| crystal | space group | theory | remark | energy of mixing from ScAuO3 and GaAuO3 in the Cmmm structure [meV/atom] |
|---|---|---|---|---|
| ScGaAu2O6 | #10 | DFT-HSE06 | doubtful: it includes the strain energy of another functional's geometry | 14.04 |